Calculations on rubidium cobalt chloride (RbCoCl₃) in Pm-3m, no. 221 with r2SCAN+U+rVV10 yield a ρ of 3.55 g cm⁻³ and an E_hull (compound itself excluded from the hull) of 14 meV/atom.
With DFT (PBE), we obtain for Na₂H(OH) in P2/m, no. 10 a ρ of 1.49 g cm⁻³ and an E_coh per atom of 2.81 eV per atom.
Calculations on rubidium iron chloride (RbFeCl₄) in P2₁/m, no. 11 with r2SCAN+U+rVV10 yield a ρ of 2.72 g cm⁻³.
Calculations on CsZn₂(BO₃)F₂ in P321, no. 150 with r2SCAN+rVV10 yield a ρ of 3.88 g cm⁻³ and an E_coh per atom of 4.69 eV per atom.
With r2SCAN+rVV10, we obtain for lithium copper hafnium telluride (LiCu₃HfTe₄) in P-43m, no. 215 a ρ of 6.43 g cm⁻³, an E_hull (compound itself excluded from the hull) of 56 meV/atom and an E_coh per atom of 3.93 eV per atom.
Calculations on intermetallic VCoNi₂ in Cmcm, no. 63 (non-spin-polarized) with r2SCAN meta-GGA yield a ρ of 8.80 g cm⁻³, an E_coh per atom of 4.81 eV per atom and a density of states at the Fermi energy of 0.37 per eV per atom.
In the lab, Cs2TlMoF6 (Fm-3m) shows a density of 5.32 g/cm³ (elpasolite, powder). With DFT (PBE), we obtain for cesium thallium molybdenum fluoride (Cs₂TlMoF₆) in Fm-3m, no. 225 a ρ of 5.17 g cm⁻³, an E_hull (compound itself excluded from the hull) of 18 meV/atom and an E_coh per atom of 4.09 eV per atom.
Calculations on rubidium beryllium phosphide (RbBeP) in Cmcm, no. 63 with r2SCAN+rVV10 yield a ρ of 2.47 g cm⁻³, an E_hull (compound itself excluded from the hull) of 238 meV/atom and an E_coh per atom of 3.11 eV per atom.